First-principles data

formula, symmetry, theory, result
CaAu₄Ga₄, P4₂/nmc, DFT-r2SCAN, abs(CQ) for Ga 10.3 MHz; highest pure quadrupole resonance frequency of gallium 5.58 MHz
Ta2VGa2, P4/mbm, DFT-r2SCAN, abs(CQ) for V 1.73 MHz; highest pure quadrupole resonance frequency of vanadium 0.371 MHz; principal component of the electric field gradient at the gallium site -1.92 ×10²¹ V/m²; η of the EFG at Ga 0.67; abs(CQ) for Ga 7.93 MHz; highest pure quadrupole resonance frequency of gallium 4.25 MHz
LaCo₂Si, P6₃/mmc, DFT-r2SCAN, abs(CQ) for Co 75.3 MHz; highest pure quadrupole resonance frequency of cobalt 16.1 MHz; principal component of the electric field gradient at the silicon site 4.36 ×10²¹ V/m²; η of the EFG at Si 0.00
V₂N, Pbcn, DFT-r2SCAN, abs(CQ) for N 0.096 MHz; highest pure quadrupole resonance frequency of nitrogen 0.087 MHz
RbKRhF₆, P3m1, DFT-r2SCAN, abs(CQ) for K 0.198 MHz; highest pure quadrupole resonance frequency of potassium 0.099 MHz; principal component of the electric field gradient at the rhodium site 22.5 ×10²¹ V/m²; η of the EFG at Rh 0.00
CaSbO(AsO₄), P2₁2₁2₁, DFT-r2SCAN, abs(CQ) for Sb 714 MHz; highest pure quadrupole resonance frequency of antimony 212 MHz; principal component of the electric field gradient at the arsenic site -6.57 ×10²¹ V/m²; η of the EFG at As 0.83; abs(CQ) for As 49.4 MHz; highest pure quadrupole resonance frequency of arsenic 27.4 MHz
HfNbSb, Pnma, DFT-r2SCAN, abs(CQ) for Nb 51.0 MHz; highest pure quadrupole resonance frequency of niobium 8.26 MHz; principal component of the electric field gradient at the antimony site 6.51 ×10²¹ V/m²; η of the EFG at Sb 0.30; abs(CQ) for Sb 85.4 MHz; highest pure quadrupole resonance frequency of antimony 25.2 MHz
ThV₂O₆, C2/m, r2SCAN+U, abs(CQ) for V 3.94 MHz; highest pure quadrupole resonance frequency of vanadium 0.836 MHz
Cs2NaTl3I6, C2/m, r2SCAN+rVV10, abs(CQ) for Na 0.672 MHz; highest pure quadrupole resonance frequency of sodium 0.367 MHz
BaMnBr₅, C2/c, r2SCAN+U+rVV10, abs(CQ) for Mn 25.1 MHz; highest pure quadrupole resonance frequency of manganese 7.51 MHz
Cs₂NaYBr₆, P2₁/c, r2SCAN+rVV10, abs(CQ) for Na 0.058 MHz; highest pure quadrupole resonance frequency of sodium 0.029 MHz; principal component of the electric field gradient at the yttrium site 0.13 ×10²¹ V/m²; η of the EFG at Y 0.53
LiPb2BiTe4, P2/m, r2SCAN+rVV10, abs(CQ) for Bi 127 MHz; highest pure quadrupole resonance frequency of bismuth 21.1 MHz